First-principles data

Compound  Case  Theory  Result
second intermediate in the aqueous cleavage of the Si-Si bond of SiH2(OH)-SiF3 (a cluster model of silicon) by water  3 further explicit waters, in pure water, associative path; at this point: adduct  B3LYP-D4/C-PCM  Si–Si distance to the leaving group 2.587 Å
the first transition state in the aqueous oxidation of the Si-Si bond of Si(OH)-Si under the dimer of a nine-atom cage cut from Si(100) and capped with H (a cluster model of silicon) by HO2⁻  3 further explicit waters, etchant at 1 mol/L, multistep oxidation; at this point: Si-O forms  B3LYP-D4/C-PCM  Si–Si distance to the leaving group 2.355 Å; magnitude of the imaginary vibrational frequency 101 cm-1; d(Si–O) of the forming bond 2.322 Å; attack angle relative to the bond to the leaving group 81 degrees
the third transition state in the aqueous cleavage of the Si-Si bond of Si(SiH3)F2-SiH3 (a cluster model of silicon) by water (helped by HF)  3 further explicit waters, etchant at 1 mol/L, associative path; at this point: 4 H transfers  B3LYP-D4/C-PCM  Si–Si distance to the leaving group 4.151 Å; magnitude of the imaginary vibrational frequency 610 cm-1
first transition state in the aqueous cleavage of the Si-Si bond of SiH2(SiH3)-SiH3 (a cluster model of silicon) by water (helped by NH3)  3 further explicit waters, etchant at 1 mol/L, associative path; at this point: Si-O forms  B3LYP-D4/C-PCM  Si–Si distance to the leaving group 2.348 Å; magnitude of the imaginary vibrational frequency 56 cm-1; d(Si–O) of the forming bond 2.092 Å; attack angle relative to the bond to the leaving group 86 degrees